Computed values

With r2SCAN on HSE06 geometries, we obtain for a C_B-V_N pair in h-BN (space group P6_3/mmc) (at the measured lattice, charge +1, spin 1/2, about C2v symmetry, nucleus: B with 3 N at 1.44 to 1.50 Å, 2.45 Å from the atom with the most spin, mean of 2 alike) (remark: in a test radical the isotropic part was over 25% off the all-electron value) an a_iso(¹¹B) of 7.38 MHz and a b(¹¹B) (A∥ = a + 2b) of 1.75 MHz.